{"formula": "Mo3Ti2", "sg": "C2/m", "xc": "WC", "remark": "doubtful: it includes the strain energy of another functional's geometry", "heat of formation [eV/atom]": -0.09}
{"formula": "Cu2Y3Mg4", "sg": "C2/m", "xc": "PET-OMAD-S (machine-learned potential)", "heat of formation [eV/atom]": -0.07}
{"formula": "TiV5Pt2", "sg": "P-4m2", "xc": "r²SCAN", "heat of formation [eV/atom]": -0.53}
{"formula": "Fe4Mn3", "sg": "I4/mmm", "xc": "GGA-PBEsol", "heat of formation [eV/atom]": 0.06}
{"formula": "Cd4Ba2Li4Si3Ge", "sg": "Cm", "xc": "r²SCAN", "remark": "doubtful: it includes the strain energy of another functional's geometry", "heat of formation [eV/atom]": -0.38}
{"formula": "SrCaIn2Al2Te5Se3", "sg": "P1", "xc": "HSE", "heat of formation [eV/atom]": -1.03}
{"formula": "Ag4Pt7", "sg": "C2/m", "xc": "PET-OMAD-S (machine-learned potential)", "heat of formation [eV/atom]": 0.00}
{"formula": "Bi6AgPt", "sg": "R-3", "xc": "HSE", "remark": "doubtful: it includes the strain energy of another functional's geometry", "heat of formation [eV/atom]": -0.01}
{"formula": "Ni3Pd3FeMn2", "sg": "R32", "xc": "r²SCAN", "remark": "not the ground state", "heat of formation [eV/atom]": -0.09}
{"formula": "AgSrBa2", "sg": "Pnma", "xc": "r2SCAN+SOC", "heat of formation [eV/atom]": -0.13}
{"formula": "Bi2Au7CdPd8", "sg": "Cm", "xc": "r²SCAN", "heat of formation [eV/atom]": -0.16}
{"formula": "Sn3Pd2", "sg": "P63/mmc", "xc": "DFT-LDA", "heat of formation [eV/atom]": -0.50}